Simulation summary

Formula	Space group	Method	Remark	E_mix (ref. HfO2 and SnO2, both P42/nmc) [meV/atom]
SnHfO4	I4_1/a	r2SCAN+rVV10	doubtful: the cell and its end members may not have kept one structure	-24.75